DFT results

[r2SCAN+rVV10] hydroxylated α-cristobalite SiO2(101) (single silanols, 4.9 OH/nm²), band of the Si-O stretch of OH bonded to Si (mixed with the bend of OH bonded to Si; motion of the slab's own bonds; the lower in wavenumber of 2 such; 2 modes per cell) at the reacting site before the step B-O-H* + Hf(NMe2)4 → B-O-Hf(NMe2)3* + HNMe2 (earlier: BCl3 binds at O-H and loses Cl as HCl, then H2O replaces the grafted group's Cl with OH, releasing HCl (twice)), 1.6 nm² cell (remark: such values missed their lab check in r2SCAN+rVV10): intensity-weighted mean harmonic frequency = 943 cm^-1